Simulation summary

| Compound | Space group | System | Theory | Result |
|---|---|---|---|---|
| RbTlO<sub>2</sub> | R3m, rhombohedral | - | r²SCAN | lowest optical phonon frequency at Γ (imaginary shown as negative) 66.53 cm^-1; average lattice thermal conductivity at 300 K 4.438 W/(m·K); κ<sub>L</sub> (⊥ c, 300 K) 5.143 W/(m·K); κ<sub>L</sub> along the c axis at 300 K 3.029 W/(m·K); average κ<sub>L</sub> at 300 K (isotopically pure) 4.455 W/(m·K) |
| MgScAlS4 | Imma | - | DD-RSH-CAM | calculated min. direct gap 2.595 eV |
| ordered Mg<sub>0.5</sub>Cd<sub>0.5</sub>Se | P-4m2, tetragonal | -2.4% (001) biaxial strain | TM | strain energy per atom 4.122 meV per atom; mean biaxial stress (tension positive) -0.996 GPa |
| CdBe<sub>7</sub>S<sub>5</sub>Se<sub>3</sub> | P3m1, trigonal | +0.5% (0001) biaxial strain | r²SCAN | strain energy per atom 0.481 meV per atom; mean biaxial stress (tension positive) 0.913 GPa |
| CrW<sub>2</sub>Ni<sub>9</sub> | P-3m1, trigonal | - | MACE-MPA-0 (machine-learned potential) | enthalpy of formation 0.03 eV per atom |
| RhPt<sub>5</sub> | Cmmm, orthorhombic | -3% (010) biaxial strain | r²SCAN | lowest optical phonon frequency at Γ (imaginary shown as negative) 91.34 cm^-1 |
| ordered Sn<sub>0.1</sub>Si<sub>0.3</sub>Ge<sub>0.6</sub> | Cm, monoclinic | +3.38% [010]/[100] shear strain | CAM-B3LYP | calculated electronic band gap 3.13 eV |
| NaCd<sub>2</sub>InSe<sub>2</sub>S<sub>2</sub> | Fmm2, orthorhombic | - | PET-MAD-S 1.6 (machine-learned potential) | volume 27.6 Å³/atom |